Computed values

[HSE06 on r²SCAN geometries] non-crystalline Ga-Zn oxide of metal composition Ga:Zn = 1:2, Ga atom (neighbours O at 1.80, 1.87, 1.88 and 1.88 Å; nearest metal Zn at 2.99 Å; 4.92 Å from the defect) at an O vacancy (charge +1; the missing O was bonded to 3 Ga; nearest metals Ga at 1.6 Å, Ga at 1.9 Å, Ga at 2.4 Å, Zn at 3.5 Å and Zn at 3.7 Å) (remark: not checked against measurements; a learned potential made the glass; this method's Ga and In couplings were 30 to 70% too small in two measured radicals; the isotropic part lacks core polarization; this form is never the stable one in HSE06): isotropic ⁶⁹Ga hyperfine coupling = 31.6 MHz, principal ⁶⁹Ga hyperfine value (smallest in size) = 28.8 MHz, principal ⁶⁹Ga hyperfine value (middle in size) = 28.9 MHz, principal ⁶⁹Ga hyperfine value (largest in size) = 37.1 MHz
[HSE06 on r²SCAN geometries] non-crystalline In-Ga oxide of metal composition In:Ga = 1:2, Ga atom (neighbours O at 1.85, 1.87 and 1.90 Å; nearest metal Ga at 2.90 Å; 1.52 Å from the defect) with the most spin in its sphere at an O vacancy (charge +1; the missing O was bonded to 1 In and 2 Ga; nearest metals Ga at 1.5 Å, Ga at 1.9 Å, In at 2.4 Å, Ga at 3.5 Å and Ga at 3.5 Å) (remark: not checked against measurements; a learned potential made the glass; this method's Ga and In couplings were 30 to 70% too small in two measured radicals; the isotropic part lacks core polarization; this form is never the stable one in HSE06): isotropic ⁶⁹Ga hyperfine coupling = 1383 MHz, principal ⁶⁹Ga hyperfine value (smallest in size) = 1325 MHz, principal ⁶⁹Ga hyperfine value (middle in size) = 1326 MHz, principal ⁶⁹Ga hyperfine value (largest in size) = 1499 MHz